Q: What does DFT (PBEsol) give for BiInF6 (P3) (remark: doubtful: it relaxed to a cell whose proportions differ from the given one's by over 8%)?
A: The theoretical energy gap is 3.6 eV.

Q: What does DFT (PBEsol) give for NaTaSe3 (Pnma) (at 3 GPa)?
A: The crystallographic density D_x is 6.411 g/cm^3, the mean distance to the closest neighbouring atom is 2.535 Å and the mean first-shell distance ⟨R⟩ for the Se site is 2.710 Å.

Task: estimate the MACE-MPA-0 (machine-learned potential) result for FeCo4Zn (C2/m) (remark: without LO-TO splitting).
Answer: highest-frequency Γ mode without LO–TO splitting 249 cm^-1

Task: estimate the PBEsol+D3(BJ) result for C2H6Zn (P2_1/c) (at 1 GPa).
Answer: theoretical energy gap 4.3 eV